Calculated properties

wurtzite GaN [P63mc], Fe on Ga's site next to Si on Ga's site, charge +1, spin 5/2, about C1 symmetry, nucleus: Ga with 4 N at 1.93 to 2.01 Å, 3.15 Å from the atom with the most spin | r²SCAN on HSE06 geometries | ⁶⁹Ga quadrupole coupling constant 14.6 MHz | local spin population from Voronoi analysis 0.011 electrons